Simulation summary

TiWSi4 (Amm2) by SevenNet-0 (machine-learned potential) → Hill shear modulus 48.27 GPa, Young's modulus E in the Hill approximation 132.5 GPa
ordered ZrSi<sub>0.75</sub>Ge<sub>0.25</sub> (P2/m) by PET-OMat-S (machine-learned potential) → Hill shear modulus 30.37 GPa, Young's modulus E in the Hill approximation 82.95 GPa, Voigt-Reuss-Hill Poisson ratio ν<sub>VRH</sub> 0.366, speed of sound (longitudinal, polycrystalline) 4.969 km s⁻¹, transverse elastic wave velocity in the polycrystal 2.286 km s⁻¹, θ<sub>D</sub>^el 289.2 K
half-Heusler ScAuSn (F-43m) by DFT (PBE) → Hill shear modulus 44.25 GPa, Young's modulus E in the Hill approximation 114.1 GPa, elastic constant C<sub>11</sub> 133.0 GPa, elastic constant C<sub>12</sub> 69.00 GPa, elastic constant C<sub>44</sub> 54.97 GPa, Voigt-Reuss-Hill Poisson ratio ν<sub>VRH</sub> 0.289
intermetallic PdPtNi (P3m1) by EAM (force field) → Hill shear modulus 61.06 GPa, Young's modulus E in the Hill approximation 167.2 GPa, elastic constant C<sub>11</sub> 320.5 GPa, elastic constant C<sub>12</sub> 181.0 GPa, elastic constant C<sub>13</sub> 152.1 GPa, elastic constant C<sub>33</sub> 310.1 GPa
ordered Si<sub>0.5</sub>Ge<sub>0.5</sub> (P-3m1), lattice parameters set to SiSn values by GFN1-xTB (tight binding) → Hill shear modulus 28.71 GPa, Young's modulus E in the Hill approximation 70.79 GPa, elastic constant C<sub>11</sub> 96.89 GPa, elastic constant C<sub>12</sub> 29.06 GPa, elastic constant C<sub>13</sub> 21.32 GPa, elastic constant C<sub>33</sub> 67.79 GPa
MgSnN<sub>2</sub> (magnesium tin nitride) (R3m) by DFT (PBEsol) → Hill shear modulus 55.53 GPa, Young's modulus E in the Hill approximation 144.7 GPa, elastic constant C<sub>11</sub> 228.2 GPa, elastic constant C<sub>12</sub> 86.70 GPa, elastic constant C<sub>13</sub> 60.29 GPa, elastic constant C<sub>33</sub> 230.7 GPa
ordered Sb<sub>2</sub>S<sub>1.5</sub>Te<sub>1.5</sub> (C2/m) by PBE+D3(BJ) → Hill shear modulus 20.07 GPa, Young's modulus E in the Hill approximation 50.52 GPa, Voigt-Reuss-Hill Poisson ratio ν<sub>VRH</sub> 0.259, speed of sound (longitudinal, polycrystalline) 3.297 km s⁻¹, transverse elastic wave velocity in the polycrystal 1.881 km s⁻¹, θ<sub>D</sub>^el 204.3 K
Pd (Fm-3m) by PET-OMAD-S (machine-learned potential) → Hill shear modulus 32.33 GPa, Young's modulus E in the Hill approximation 92.18 GPa, elastic constant C<sub>11</sub> 219.8 GPa, elastic constant C<sub>12</sub> 198.9 GPa, elastic constant C<sub>44</sub> 65.59 GPa [lab value: shear modulus 43 GPa (polycrystal), Young's modulus 121 GPa, C11 227.1 GPa (fcc, 298 K), C12 171 GPa (fcc, single crystal), C44 71.37 GPa (single crystal, 293 K, ultrasonic)]
NaCrMoS<sub>4</sub> (sodium chromium molybdenum sulfide) (P2/m) by PET-OMat-S (machine-learned potential) → Hill shear modulus 18.63 GPa, Young's modulus E in the Hill approximation 47.50 GPa, Voigt-Reuss-Hill Poisson ratio ν<sub>VRH</sub> 0.275, speed of sound (longitudinal, polycrystalline) 4.140 km s⁻¹, transverse elastic wave velocity in the polycrystal 2.306 km s⁻¹, θ<sub>D</sub>^el 280.4 K
YAlO<sub>3</sub> (yttrium aluminum oxide) (R32) by DFT (PBEsol) → Hill shear modulus 78.44 GPa, Young's modulus E in the Hill approximation 205.8 GPa, elastic constant C<sub>11</sub> 323.7 GPa, elastic constant C<sub>12</sub> 154.6 GPa, elastic constant C<sub>13</sub> 122.7 GPa
rhombohedral perovskite LaAlO<sub>3</sub> by DFT (PBE) → Hill shear modulus 62.92 GPa, Young's modulus E in the Hill approximation 169.1 GPa, ΔE relative to Imma 0.02 meV/atom, Voigt-Reuss-Hill Poisson ratio ν<sub>VRH</sub> 0.344, speed of sound (longitudinal, polycrystalline) 6.440 km s⁻¹
HfWSiGe (Pmmm) by MACE-MPA-0 (machine-learned potential) → Hill shear modulus 59.61 GPa, Young's modulus E in the Hill approximation 161.3 GPa, highest Gamma-point phonon wavenumber of the calculated cell 300.1 cm⁻¹, Voigt-Reuss-Hill Poisson ratio ν<sub>VRH</sub> 0.353, speed of sound (longitudinal, polycrystalline) 4.734 km s⁻¹, transverse elastic wave velocity in the polycrystal 2.256 km s⁻¹
Al6PAs5 (P3m1) by SevenNet-l3i5 (machine-learned potential) → Hill shear modulus 32.63 GPa, Young's modulus E in the Hill approximation 84.48 GPa, elastic constant C<sub>11</sub> 119.0 GPa, elastic constant C<sub>12</sub> 47.52 GPa, elastic constant C<sub>13</sub> 39.08 GPa, elastic constant C<sub>33</sub> 126.9 GPa
ZrTaGe2Si2 (C2) by SevenNet-0 (machine-learned potential) → Hill shear modulus 51.60 GPa, Young's modulus E in the Hill approximation 138.1 GPa, Voigt-Reuss-Hill Poisson ratio ν<sub>VRH</sub> 0.338, speed of sound (longitudinal, polycrystalline) 5.139 km s⁻¹, transverse elastic wave velocity in the polycrystal 2.544 km s⁻¹, θ<sub>D</sub>^el 334.4 K
Pb<sub>3</sub>S<sub>2</sub>Se (I4/mmm) by DFT (PBEsol) → Hill shear modulus 31.64 GPa, Young's modulus E in the Hill approximation 80.22 GPa, elastic constant C<sub>11</sub> 98.39 GPa, elastic constant C<sub>12</sub> 60.27 GPa, elastic constant C<sub>13</sub> 14.14 GPa, elastic constant C<sub>33</sub> 144.4 GPa
CdO (F-43m) by PW91 → Hill shear modulus 19.95 GPa, Young's modulus E in the Hill approximation 56.08 GPa, elastic constant C<sub>44</sub> 33.41 GPa